Calculated properties

formula & space group & case & method & remark & result \\
\hline
LiZn₂GaS₄ & I4̄2m, #121 & - & MACE-MPA-0+D3(BJ) (machine-learned potential) & without LO-TO splitting & highest phonon wavenumber at q = 0 (without LO–TO splitting) 426 cm^-1 \\
BaCoSe2O8 & R-3 & spins up-up-down & B1WC & - & calculated energy gap 3.4 eV \\
InMnVF6 & P-31c & - & PBEsol+U & - & net magnetization 0.8 μ_B/atom \\
Pb₂GeZnTe₄ & Cmmm, #65 & - & PET-OMat-S (machine-learned potential) & - & K0 32 GPa \\
CrNi₃Te₄ & R3m, #160 & 120° spin spiral & r2SCAN meta-GGA & doubtful & magnetic energy difference ΔE vs. the FM-start calculation 26.35 meV per Cr atom \\
CaMgPb₂P₄ & Ama2, #40 & - & SCAN+rVV10 & doubtful: it includes the strain energy of another functional's geometry & relative energy vs. I4̄ ordering 57.43 meV per atom \\
HfTaO₄ & C2/m, #12 & - & PET-OMat-S (machine-learned potential) & - & K0 181 GPa \\
Bi₂In₂Te₃S₃ & Pm, #6 & - & r2SCAN+D3(BJ) & - & volume 29 A^3/atom \\
C₄₈H₂₀Cl₄ & P1̄, #2 & at 4 gigapascals & r2SCAN+D3(BJ) & - & calculated energy gap 1.8 eV \\
FeSn₂ & Fddd, #70 & - & PET-OMat-S (machine-learned potential) & - & frequency of the lowest Γ-point optical mode (negative values denote imaginary frequencies) 71.98 cm^-1 \\
W₄SeTe₇ & Pm, #6 & +2.4% axial strain in the [100] direction & r2SCAN+rVV10 & - & calculated direct band gap 0.848 eV \\
AuCuIn₂Sb₄ & P3m1, #156 & - & BEEF-vdW & - & volume 27 A^3/atom \\
MgCdSe2 & P-4m2 & - & r2SCAN+SOC & - & calculated direct band gap 1.909 eV \\
La₃Fe₂Ge₄ & C2/m, #12 & +3.6% [100]/[010] shear strain & BEEF-vdW & - & density of states N(E) averaged over approximately EF ± 0.2 eV 0.843 states/eV per atom; spin polarization near the Fermi level -20.75 %; highest spin moment of any atom 0.617 μ_B \\
VPt₄Si₅ & P3m1, #156 & (0001) in-plane biaxial strain of +2.4% & PET-OMat-S (machine-learned potential) & - & energy relative to the unstrained structure 14.10 meV per atom; direction-averaged in-plane stress σip (positive for tension) 5.413 GPa \\
As₂Se₃ & - & 2D sheet, strained +1.2% along both in-plane axes & rev-vdW-DF2 & - & electron affinity 4.8 eV \\